Simulation summary

crystal	case	method	mean bond length from Mo to the ligand's alcohol O [Å]	Mo–O(ligand carboxyl) bond distance (mean) [Å]	average Mo–O(oxo) bond length [Å]	average Mo–OH bond length [Å]	average Mo–O<sub>w</sub> bond distance [Å]	number of hydrogen bonds accepted from the solute by outer-shell water molecules
aqueous-phase [MoO<sub>2</sub>(C<sub>4</sub>H<sub>4</sub>O<sub>6</sub>)(OH)(H<sub>2</sub>O)]−	octahedral, singlet, ligand bound by 1 alcohol O and 1 carboxyl O, protonated at alcohol O and carboxyl O; ligand, in any protonation state: L-tartrate	B3LYP-D4/C-PCM with 12 explicit outer waters	1.971	2.244	1.714	1.918	2.396	2